Calculations on Co5GaC2 (Immm) (+0.5% biaxial strain in the (001) plane) with PBEsol yield a longest C bond length in the first coordination shell of 2.125 Å and a strain along the (001) plane normal of -0.621 %. With r2SCAN, we obtain for Ge4Si5C3 (No. 6) (at 4 GPa) a longest C bond length in the first coordination shell of 2.089 Å and a ΔV/V_0 of -3.530 %.